Calculated properties

Crystal; Space group; System; Theory; Remark; Result
PtPdGe₂(100) surface; Pmn2₁, #31; film thickness 5.5 Å; r²SCAN; -; electronic density of states near the Fermi level (within about 0.2 eV) 0.488 states/eV per atom
NbMoN₂; P-6m2, #187; -; PBEsol; -; "electronic density of states near the Fermi level (within about 0.2 eV) 0.442 states/eV per atom; average band velocity magnitude at EF 4.009 10⁵ m/s; arithmetic mean of the Voigt and Reuss shear moduli 156.7 GPa; Hill-averaged Young's modulus 409.7 GPa; stiffness matrix element C11 607.0 GPa; stiffness matrix element C12 240.6 GPa"
ordered Zr₀.₅Ti₀.₅N(11-20) surface; R-3m, #166; film thickness 6.3 Å; PBE; -; electronic density of states near the Fermi level (within about 0.2 eV) 0.506 states/eV per atom
Ni4InSb; P-6m2; (11-20) surface, 8.4 Å film; vdW-DF-cx; -; electronic density of states near the Fermi level (within about 0.2 eV) 0.714 states/eV per atom
Pd₂Pt₄Ge₃(010) surface; Amm2, #38; film thickness 17.4 Å; LDA; -; electronic density of states near the Fermi level (within about 0.2 eV) 0.273 states/eV per atom
Bi-I(11-20) surface; -; film thickness 4.6 Å; r²SCAN+rVV10; -; electronic density of states near the Fermi level (within about 0.2 eV) 0.300 states/eV per atom
NbW2Mo2; C2/m; (100) surface, 6.5 Å film; PBE; -; electronic density of states near the Fermi level (within about 0.2 eV) 0.999 states/eV per atom
LuNi₂B₂C; I4/mmm, #139; -; PBEsol; -; electronic density of states near the Fermi level (within about 0.2 eV) 0.493 states/eV per atom
PdAg2; C2/m; (100) surface, 4.2 Å film; PBEsol; -; electronic density of states near the Fermi level (within about 0.2 eV) 0.496 states/eV per atom
PtNi₂(001) surface; Immm, #71; film thickness 11.6 Å; PBEsol; -; "electronic density of states near the Fermi level (within about 0.2 eV) 1.663 states/eV per atom; spin polarisation of the electronic states near the Fermi level -66.67 %; maximum spin magnetic moment on a single atom 0.822 μ_B"
Hf2NbN3; P-3m1; (10-10) surface, 11.0 Å film; PBE; -; electronic density of states near the Fermi level (within about 0.2 eV) 0.402 states/eV per atom
FePdNi; Imm2; (010) surface, 8.8 Å film; BLYP; -; "electronic density of states near the Fermi level (within about 0.2 eV) 1.016 states/eV per atom; spin polarisation of the electronic states near the Fermi level -69.69 %; maximum spin magnetic moment on a single atom 3.147 μ_B"
delta-TiH2; Fm-3m; (111) surface, 7.7 Å film; PBE; -; electronic density of states near the Fermi level (within about 0.2 eV) 0.760 states/eV per atom
CsSeO4; I41/amd; (001) surface, 14.6 Å film; PBE; -; electronic density of states near the Fermi level (within about 0.2 eV) 1.350 states/eV per atom
K4ZnCSe; R3m; (11-20) surface, 8.3 Å film; PBE; doubtful; electronic density of states near the Fermi level (within about 0.2 eV) 0.312 states/eV per atom
MoRe(10-10) surface; R-3m, #166; film thickness 6.4 Å; PBEsol; -; electronic density of states near the Fermi level (within about 0.2 eV) 1.133 states/eV per atom
TiSi₂; -; film with its surfaces parallel to the (001) planes, around 9 angstroms thick, outermost titanium swapped out for tantalum; PBE; -; electronic density of states near the Fermi level (within about 0.2 eV) 0.667 states/eV per atom
NbWSi₄(100) surface; Cmmm, #65; film thickness 6.8 Å; r²SCAN; -; electronic density of states near the Fermi level (within about 0.2 eV) 0.756 states/eV per atom
SnGe₄C(11-20) surface; P3m1, #156; film thickness 5.9 Å; optB88-vdW; doubtful; electronic density of states near the Fermi level (within about 0.2 eV) 0.244 states/eV per atom
B33 ZrNi; Cmcm; -; LDA; -; "electronic density of states near the Fermi level (within about 0.2 eV) 0.693 states/eV per atom; average band velocity magnitude at EF 3.143 10⁵ m/s"
PtNiSi₂; -; film with its surfaces parallel to the (010) planes, with a thickness of about 12 Å, orientation given in the ordered crystal's own axes; LDA; -; electronic density of states near the Fermi level (within about 0.2 eV) 0.488 states/eV per atom
RuIrSi₄(11-20) surface; R-3m, #166; film thickness 5.7 Å; PBEsol; -; electronic density of states near the Fermi level (within about 0.2 eV) 0.496 states/eV per atom
BiTaS₄; Cm, #8; atomically thin sheet, thickness of 4 layers; PBE; doubtful; electronic density of states near the Fermi level (within about 0.2 eV) 0.282 states/eV per atom
In; -; (001) film, about 12 Å thick; PBEsol; doubtful; electronic density of states near the Fermi level (within about 0.2 eV) 0.479 states/eV per atom